1. tetragonal Ti5Se4 in I4/m: DFT-PBEsol elastic constant C33 171.8 GPa, elastic constant C44 68.74 GPa, Poisson's ratio (Hill average) 0.265, longitudinal speed of sound in a polycrystal 5.289 km/s, transverse speed of sound in a polycrystal 2.991 km/s, elastic Debye temperature 381.3 K
2. rutile titanium(IV) oxide in P42/mnm: DFT-r2SCAN elastic constant C33 514.5 GPa, elastic constant C44 127.5 GPa, Poisson's ratio (Hill average) 0.283 [measured: C33 = 484 GPa (rutile, single crystal, 293 K), C44 = 123.9 GPa (rutile, single crystal), Poisson's ratio = 0.28 (rutile)]
3. trigonal NiRbO6I in P312, on the lattice of KNiO6I: LDA+U elastic constant C33 92.56 GPa, elastic constant C44 34.52 GPa, Poisson's ratio (Hill average) 0.329, longitudinal speed of sound in a polycrystal 5.355 km/s, transverse speed of sound in a polycrystal 2.705 km/s, elastic Debye temperature 376.1 K
4. trigonal Mn6O in P-31m: DFT-PBEsol elastic constant C33 491.1 GPa, elastic constant C44 154.1 GPa, Poisson's ratio (Hill average) 0.321, longitudinal speed of sound in a polycrystal 7.500 km/s, transverse speed of sound in a polycrystal 3.848 km/s, elastic Debye temperature 599.8 K